DFT results

We ran RPBE on Al_Si at the Σ9 (221)[1-10] STGB in fluorite-type CoSi2 (0.79 solutes per nm² of boundary) (remark: not checked against measurements) and found that its ΔE_seg, most stable site, referenced to the like site in bulk CoSi2 (negative for binding) is -0.33 eV.